Simulation summary

With HSE06, we obtain for a Si vacancy with added 4 H near the interface of HfO2/SiO2 on Si0.75Ge0.25(001) strained to Si (3.1 Å into the Si0.75Ge0.25 from interface 1, the upper (001) face of Si0.75Ge0.25 against SiO2) (remark: one site in one model; the defect moves or rebonds away from this site; not checked against measurements) an Eb(4 H), free-atom reference, positive if bound, EF = E_VBM + Eg/2 of Si0.75Ge0.25 of 12.20 eV and an energy released on binding 4 free H atoms, EF = E_CBM of Si0.75Ge0.25 of 11.29 eV.